First-principles data

HSE06+D3 predicts that CsK₂Sb [No. 216] has a formation energy of -0.46 eV atom⁻¹. r2SCAN meta-GGA predicts that a (0001) slab of MoN₄Si₂ [No. 194] has a VBM depth below vacuum of 5.36 eV. r2SCAN meta-GGA predicts that AlW₄Zr [No. 129] has a formation energy of -0.03 eV atom⁻¹. learned potential, on a structure that it relaxed and DFT didn't gives the (10-10) surface of hexagonal ReB2 [P63/mmc] a MLIP adsorption energy of C (MLIP-relaxed structure, no DFT relaxation) of 1.33 eV, a MLIP adsorption energy of O (MLIP-relaxed structure, no DFT relaxation) of -0.40 eV and an E_ads(C) − E_ads(O) from an MLIP (MLIP-relaxed structure, no DFT relaxation) of 1.73 eV. r2SCAN meta-GGA gives NbTc₃Ti₂ [No. 65] a net magnetization of 0.00 μB per atom. a fit to the RPA's screening (on r²SCAN's bands) predicts that ordered CaMg₀.₅Cd₀.₅S₂ [No. 123] has a range-separation parameter μ of 1.28 Å⁻¹. DD-RSH-CAM with spin-orbit coupling gives ordered Mg₀.₅Hg₀.₅SiP₂ [No. 82] a computed minimum direct energy gap less the fundamental gap with the dielectric-dependent range-separated hybrid DD-RSH-CAM of 0.00 eV. r2SCAN meta-GGA gives TiVB3 [I41/amd] (no spin) a D_calc of 5.03 g cm⁻³, a cohesive energy Ec of 6.57 eV atom⁻¹ and a N(EF) of 0.182 per eV per atom. r²SCAN+rVV10 gives langasite-type Ba₃O₁₄P₂TeZn₃ a formation energy of -2.48 eV atom⁻¹. r²SCAN+rVV10 gives Ge₃KP₃ [No. 55] a volume per atom of 24.6 Å³/atom. r²SCAN+rVV10 predicts that KPtSr₂YZn₃ [No. 156] has a formation energy of -0.44 eV atom⁻¹. r²SCAN+rVV10 predicts that a (11-20) slab of ordered WTe₀.₅SeS₀.₅ [No. 156] has an E_surf of 1.55 J/m². r2SCAN meta-GGA gives the (001) surface of Ni2Pd6CuAu3Al6 [Cm] (slab: large) an Ead of H using r²SCAN of -0.02 eV, an Ead of O using r²SCAN of 1.89 eV and a hydrogen adsorption energy minus oxygen adsorption energy with the r2SCAN meta-GGA functional of -1.91 eV. r2SCAN meta-GGA predicts that the H interstitial in C₂TiW [No. 141] has a single-atom hydrogen binding energy in the host of -1.75 eV, a volume change on inserting one H atom of 4.1 Å^3 and a net cell magnetic moment change ΔM for one added H atom of 0.00 μB. HSE06 hybrid DFT gives F₅K₂Y [No. 63] a computed E_gap of 8.16 eV. HSE06 hybrid DFT predicts that Ge₂O₅Sn [No. 55] has a computed E_gap of 1.52 eV.